Ga substituting for As near the interface of Al₂O₃ on In₀.₅Ga₀.₅As(110), 3.1 Å into the In0.5Ga0.5As from interface 1, the upper (110) face of In0.5Ga0.5As against Al2O3, at a site bonded to 2 Ga + 2 In by TASK (remark: one site in one model; shallow levels aren't counted) -> stable charge state at the VBM of In₀.₅Ga₀.₅As 0.00 e, thermodynamically stable charge state at EF = E_CBM in In₀.₅Ga₀.₅As -2 e